parallel bilayer of MoSe2 on WSe2 in AbA AbA stacking, stacking sequence read from the bottom up, capital letters denote anions, lattice-matched by strain by optB86b-vdW (remark: not checked against measurements) -> change in electrostatic potential from the bottom vacuum to the top vacuum -19.1 mV
gas-phase dissociation IrCp(C2Me2) → Ir(C2Me2) + Cp, C2Me2: 2-butyne by PBE0-D3(BJ)//ωB97X-D3(BJ) (remark: not checked against measurements) -> D_0 4.86 eV
NF₃ on an isolated h-BN monolayer (no support), coverage 0.74 × 10¹⁴ cm⁻², molecular state by r2SCAN+rVV10 (remark: not checked against measurements) -> adsorption energy (negative if bound) -0.20 eV
Lu5Si3C (space group P63/mcm), r2SCAN structure by r2SCAN with spin–orbit coupling + Boltzmann transport with a constant mean free path (remark: the same calculation in r2SCAN missed its lab check; so anisotropic that a polycrystal's value can lie far from the mean) -> apparent carrier concentration from the magnitude of the mean Hall coefficient at 295 K 1.15 ×10²² cm⁻³, ratio of Hall mobility to mean free path (in nm) at 295 K 1.98 cm²/Vs